HISS predicts that the (010) surface of Au8CuGe2 (space group C2/m) (10.6 Å film) has an electronic DOS in a window of about ±0.2 eV centered on the Fermi energy of 0.277 states/eV per atom. PBEsol gives a (11-20) slab of Ti2SnN (slab thickness of about 8 Å, indexed in the ordered cell, Sn atoms nearest the surface replaced with Ge) an electronic DOS in a window of about ±0.2 eV centered on the Fermi energy of 0.630 states/eV per atom, a spin polarization ratio near the Fermi energy of -2.31 % and a highest spin magnetic moment among all atomic sites of 0.044 μB. r2SCAN gives ScNbSi (space group No. 129) an electronic DOS in a window of about ±0.2 eV centered on the Fermi energy of 0.927 states/eV per atom. HISS gives the (11-20) surface of Nb4AlSiC2 (space group P-6m2) (7.8 Å film) an electronic DOS in a window of about ±0.2 eV centered on the Fermi energy of 0.418 states/eV per atom. r2SCAN gives SrZn2InGa (space group Imm2) an electronic DOS in a window of about ±0.2 eV centered on the Fermi energy of 0.325 states/eV per atom. optPBE-vdW predicts that PtNi5 (space group No. 123) has an electronic DOS in a window of about ±0.2 eV centered on the Fermi energy of 1.662 states/eV per atom, a spin polarization ratio near the Fermi energy of -73.41 % and a highest spin magnetic moment among all atomic sites of 0.656 μB. TM predicts that the (110) surface of HfPtCuIn (space group F-43m) (9.1 Å film) (remark: doubtful) has an electronic DOS in a window of about ±0.2 eV centered on the Fermi energy of 0.555 states/eV per atom. optPBE-vdW predicts that the BaSr2RhO5(010) surface (space group No. 71) (5.9 Å thick film) has an electronic DOS in a window of about ±0.2 eV centered on the Fermi energy of 0.466 states/eV per atom, a spin polarization ratio near the Fermi energy of -56.73 % and a highest spin magnetic moment among all atomic sites of 0.481 μB. HSE06 predicts that the (010) surface of Sr3Pd2Sn3 (space group C2/m) (4.7 Å film) (remark: doubtful) has an electronic DOS in a window of about ±0.2 eV centered on the Fermi energy of 0.329 states/eV per atom. r2SCAN predicts that HfCu2Si2 (space group No. 139) has an electronic DOS in a window of about ±0.2 eV centered on the Fermi energy of 0.217 states/eV per atom. PBEsol predicts that BaSrPtGe (space group R3m) has an electronic DOS in a window of about ±0.2 eV centered on the Fermi energy of 0.644 states/eV per atom, a mean magnitude of the group velocity on the Fermi surface of 2.734 10⁵ m/s, a G_VRH of 8.74 GPa, an isotropic Young's modulus in the Voigt–Reuss–Hill (VRH) scheme of 23.09 GPa, a second-order elastic constant C11 of 66.72 GPa and a second-order elastic constant C12 of 28.48 GPa. r2SCAN predicts that PuPt (space group No. 63) has an electronic DOS in a window of about ±0.2 eV centered on the Fermi energy of 1.456 states/eV per atom, a mean magnitude of the group velocity on the Fermi surface of 2.347 10⁵ m/s, a spin polarization ratio near the Fermi energy of 66.98 % and a highest spin magnetic moment among all atomic sites of 5.063 μB. SG4 gives a (0001) slab of Ir3Rh (around 11 Å in thickness) an electronic DOS in a window of about ±0.2 eV centered on the Fermi energy of 1.345 states/eV per atom. PBEsol gives the Ti3Rh(001) surface (space group No. 63) (17.5 Å thick film) an electronic DOS in a window of about ±0.2 eV centered on the Fermi energy of 1.153 states/eV per atom. PBEsol gives the (100) surface of Pd3InSn (space group C2/m) (9.7 Å film) (remark: doubtful) an electronic DOS in a window of about ±0.2 eV centered on the Fermi energy of 0.436 states/eV per atom. PBEsol predicts that the SrAg3Ga2(100) surface (space group No. 12) (14.8 Å thick film) has an electronic DOS in a window of about ±0.2 eV centered on the Fermi energy of 0.418 states/eV per atom. GAM predicts that the TaSe4(110) surface (space group No. 124) (16.7 Å thick film) has an electronic DOS in a window of about ±0.2 eV centered on the Fermi energy of 0.285 states/eV per atom. PBEsol gives the MgSc3Ni2(101) surface (space group No. 123) (9.1 Å thick film) an electronic DOS in a window of about ±0.2 eV centered on the Fermi energy of 0.977 states/eV per atom. r2SCAN gives the IrNiCu4(101) surface (space group No. 123) (10.1 Å thick film) an electronic DOS in a window of about ±0.2 eV centered on the Fermi energy of 0.807 states/eV per atom. MS1 predicts that a (100) film of SrAuP (about 8 Å thick (on the ordered crystal's own axes), with Hg for the outermost Au) has an electronic DOS in a window of about ±0.2 eV centered on the Fermi energy of 0.449 states/eV per atom. PBEsol gives In3NAsSb (space group Cm) an electronic DOS in a window of about ±0.2 eV centered on the Fermi energy of 0.143 states/eV per atom, a G_VRH of 24.92 GPa, an isotropic Young's modulus in the Voigt–Reuss–Hill (VRH) scheme of 66.22 GPa, a Poisson's ratio from the Hill-averaged bulk and shear moduli of 0.329, a HV (empirical estimate) of 3.763 GPa and a longitudinal sound velocity vl (polycrystalline) of 3.975 km/s. HSE06 predicts that a (110) slab of VNi (~9 Å thick ({100} of the parent cubic lattice)) has an electronic DOS in a window of about ±0.2 eV centered on the Fermi energy of 0.755 states/eV per atom. HSE06 predicts that Sr2PdCuAs2 (space group No. 187) has an electronic DOS in a window of about ±0.2 eV centered on the Fermi energy of 0.170 states/eV per atom. vdW-DF-cx gives the rutile-type CrO2(100) surface (4.4 Å thick film) an electronic DOS in a window of about ±0.2 eV centered on the Fermi energy of 0.346 states/eV per atom, a spin polarization ratio near the Fermi energy of 99.99 % and a highest spin magnetic moment among all atomic sites of 2.024 μB.